## hexagonal Ti3PtC2 (P6_3/mmc)
TM results
mean density of states in a window of roughly ±0.4 eV centred on EF: 0.544 states/eV per atom

## trigonal WMoCr (P3m1), neutral Cr vacancy (VCr) (next to 3 Cr, 5 Mo and 6 W), simulation box of 36 atoms
PBEsol results
mean density of states in a window of roughly ±0.4 eV centred on EF: 0.642 states/eV per atom

## tetragonal La4SnSb2 (I-42d), neutral Sb vacancy (VSb), simulation box of 28 atoms
r²SCAN+D3(BJ) results
mean density of states in a window of roughly ±0.4 eV centred on EF: 0.951 states/eV per atom

## orthorhombic ordered Sr2InAu3Sn1.5Ge2.5 (Fmm2)
r2SCAN results
mean density of states in a window of roughly ±0.4 eV centred on EF: 0.271 states/eV per atom
enthalpy of mixing ΔH_mix from the P-4m2 end members Sr2InAu3Sn4 and Sr2InAu3Ge4: 5.351 meV/atom

## monoclinic Nb2V2C3 (C2/m), Cr on the vanadium site (Cr_V), with 25% chromium
PBEsol results
mean density of states in a window of roughly ±0.4 eV centred on EF: 0.487 states/eV per atom

## cubic UCu5 (F-43m)
AM05 results
mean density of states in a window of roughly ±0.4 eV centred on EF: 2.483 states/eV per atom

## orthorhombic MgSc3Pt2 (Pmc2_1), Hf on the Sc site (HfSc) (site 1 of 3), 1 out of 12
HSE06 results
mean density of states in a window of roughly ±0.4 eV centred on EF: 0.593 states/eV per atom

## tetragonal ordered CaMg0.25Zn0.75 (I4/mmm)
WC results
mean density of states in a window of roughly ±0.4 eV centred on EF: 0.737 states/eV per atom

## tetragonal CaIrCoSi2 (I-4m2), neutral Si vacancy (VSi), simulation box of 25 atoms
TM results
mean density of states in a window of roughly ±0.4 eV centred on EF: 0.523 states/eV per atom

## rhombohedral Ca2RuZn3 (R-3m), La on the Ca site (LaCa), 1 out of 8
r2SCAN results
mean density of states in a window of roughly ±0.4 eV centred on EF: 0.510 states/eV per atom

## cubic MnHg3Se4 (P-43m), Au on the Mn site (AuMn), 1 out of 4
PBEsol results
mean density of states in a window of roughly ±0.4 eV centred on EF: 0.198 states/eV per atom
spin polarization near EF: 64.25 %
total spin moment per cell: 13.97 Bohr magnetons
largest single-site spin moment (m_max): 4.032 Bohr magnetons

## tetragonal Zr4Au3In (P4/mmm)
HSE06 results
mean density of states in a window of roughly ±0.4 eV centred on EF: 0.817 states/eV per atom

## Pt2PdGe (Fmmm)
r²SCAN+D3(BJ)+SOC results
mean density of states in a window of roughly ±0.4 eV centred on EF: 0.339 states/eV per atom

## hexagonal ScNiSn (P-62m), neutral Sn antisite on the Sc site (SnSc), simulation box of 27 atoms
HSEsol results
mean density of states in a window of roughly ±0.4 eV centred on EF: 0.271 states/eV per atom

## LaNiAgSi2 (P4/nmm)
HISS results
mean density of states in a window of roughly ±0.4 eV centred on EF: 0.264 states/eV per atom

## hexagonal ordered Ta0.5Nb1.5CN (P-6m2)
r2SCAN results
mean density of states in a window of roughly ±0.4 eV centred on EF: 0.369 states/eV per atom

## tetragonal Sc5SbTe4 (I4/m), Se on the Te site (SeTe), 1 out of 12
HSE06 results
mean density of states in a window of roughly ±0.4 eV centred on EF: 0.490 states/eV per atom

## monoclinic PdNi7GeSi7 (Pm), neutral Si vacancy (VSi) (site 4 of 7), simulation box of 32 atoms
rev-vdW-DF2 results
mean density of states in a window of roughly ±0.4 eV centred on EF: 0.314 states/eV per atom

## tetragonal CeRu2P2 (I4/mmm), Se on the P site (SeP), 1 out of 10
r²SCAN+D3(BJ)-ATM results
mean density of states in a window of roughly ±0.4 eV centred on EF: 1.129 states/eV per atom

## WIr2Rh (Amm2), neutral Ir vacancy (site 3 of 3), 32-atom cell
HSE06 results
mean density of states in a window of roughly ±0.4 eV centred on EF: 0.460 states/eV per atom

## triclinic Ge2SbS3 (P-1)
HISS results
mean density of states in a window of roughly ±0.4 eV centred on EF: 0.157 states/eV per atom

## orthorhombic VIrRh4 (Cmmm)
WC results
mean density of states in a window of roughly ±0.4 eV centred on EF: 0.856 states/eV per atom

## monoclinic Hf4TaSe10 (C2/m)
r²SCAN-L results
mean density of states in a window of roughly ±0.4 eV centred on EF: 0.276 states/eV per atom

## trigonal HfSnS2Te2 (P3m1), neutral Te vacancy (VTe) (site 2 of 4), simulation box of 36 atoms
HISS results
mean density of states in a window of roughly ±0.4 eV centred on EF: 0.288 states/eV per atom

## Ti2ZnN MAX phase, Au on the Ti site (AuTi), 1 out of 16
r2SCAN results
mean density of states in a window of roughly ±0.4 eV centred on EF: 0.489 states/eV per atom

## monoclinic Cu4Te2S (P2_1/m), neutral Cu vacancy (VCu) (site 2 of 3), simulation box of 28 atoms
AM05 results
mean density of states in a window of roughly ±0.4 eV centred on EF: 0.512 states/eV per atom

## Ag2TcBr6, Zn on the Ag site (ZnAg) in a sheet, 1 out of 8
PBEsol results
mean density of states in a window of roughly ±0.4 eV centred on EF: 0.790 states/eV per atom

## trigonal V2Nb2C3Si (P3m1), Ti on the vanadium site (Ti_V) (site 3 of 4), with 8.33% titanium
HSE06 results
mean density of states in a window of roughly ±0.4 eV centred on EF: 0.401 states/eV per atom

## tetragonal MgTiZn (P4/nmm)
HSE12s results
mean density of states in a window of roughly ±0.4 eV centred on EF: 0.519 states/eV per atom

## monoclinic TaSn2SSe5 (Cm)
r²SCAN+D3(BJ) results
mean density of states in a window of roughly ±0.4 eV centred on EF: 0.214 states/eV per atom

## HfAg3S4 (P-43m)
vdW-DF2 results
mean density of states in a window of roughly ±0.4 eV centred on EF: 0.707 states/eV per atom

## orthorhombic Hf3Zr3CN5 (Pmm2), neutral N vacancy (VN) (site 4 of 5), simulation box of 24 atoms
PBEsol results
mean density of states in a window of roughly ±0.4 eV centred on EF: 0.307 states/eV per atom